{"compound": "InGa2As3", "space_group": "Imm2", "system": "(010) surface plane, 6.2 Å film", "method": "PBEsol", "remark": "doubtful: it includes the strain energy of another functional's geometry", "surface energy [J/m2]": 0.71}
{"compound": "BiSbTe3", "system": "substitutional Se on the Te site (next to 2 Bi and 1 Sb) in a sheet, 1 in 12", "method": "HSE06@PBE", "remark": "doubtful", "electron affinity [eV]": 4.06}
{"compound": "HfMoN2", "space_group": "P-6m2", "method": "MACE-MPA-0 (machine-learned potential)", "remark": "doubtful: it relaxed to a cell whose proportions differ from the given one's by over 8%", "volume [Å³/atom]": 10.9}
{"compound": "AgGaTe2", "space_group": "I-42d", "system": "(110) surface, 4.4 Å film", "method": "HSE06@PBE", "ionization potential [eV]": 6.02}
{"compound": "Ta2NbN3", "space_group": "R32", "method": "PBE", "density [g/cm³]": 12.58, "mean distance to the nearest neighbour [Å]": 2.230, "lattice constant a [Å]": 5.116, "lattice constant c [Å]": 8.679, "mean distance from Ta to its 6 nearest neighbours [Å]": 2.233, "mean distance from Nb to its 6 nearest neighbours [Å]": 2.242}
{"compound": "beta-moly disilicide", "space_group": "P6_222", "system": "substitutional Sn on the Mo site, 1 in 9", "method": "PBE+rVV10L", "remark": "doubtful: it includes the strain energy of another functional's geometry", "substitution energy [eV]": 6.38}
{"compound": "PdNiSi2", "space_group": "P2_1/m", "method": "PBE", "lattice constant a [Å]": 5.418, "lattice constant b [Å]": 3.414, "lattice constant c [Å]": 5.922}
{"compound": "ordered Si2.25Ge0.75N4", "space_group": "P1", "system": "neutral N vacancy (site 5 of 16), 28-atom cell", "method": "PBE", "net spin moment of the cell [μB]": 1, "largest spin moment on one atom [μB]": 0.097}